First-principles data

1. elemental silicon-I, substitutional Fe dopant, charge 0, spin 2, about Cs symmetry, nucleus: Si with 4 Si at 2.33 to 2.36 Å, 3.9 Å from the atom with the most spin, mean of 2 alike: PBEsol on HSE06 geometries (remark: not a gapped ground state in this method) net spin on the atom (in its Voronoi cell) 0.034 electrons